First-principles data

Mg$_3$Hf$_3$Cu$_3$Zn$_2$In (space group #44) by PET-MAD-S 1.6 (machine-learned potential) => bulk modulus B 101 GPa
Ag$_2$CdSiS$_2$Se$_2$ (space group #42) by DFT (PBEsol) => bulk modulus B 63 GPa